First-principles data

With PBE0-D3(BJ), we obtain for the gas-phase reaction Si(OEt)4 + H2S → Si(OEt)3(SH) + EtOH a magnitude of the transition state's imaginary frequency of 229 cm-1, a S-H distance in the transition state (breaking bond) of 1.791 Å, a Si-O distance in the transition state (breaking bond) of 1.790 Å, a O-H distance in the transition state (forming bond) of 1.076 Å and a Si-S distance in the transition state (forming bond) of 2.633 Å.
With PBE0-D3(BJ), we obtain for the gas-phase reaction GeH3(OMe) → GeH2 + MeOH a magnitude of the transition state's imaginary frequency of 1469 cm-1, a Ge-H distance in the transition state (breaking bond) of 1.611 Å, a Ge-O distance in the transition state (breaking bond) of 2.000 Å and a O-H distance in the transition state (forming bond) of 1.379 Å.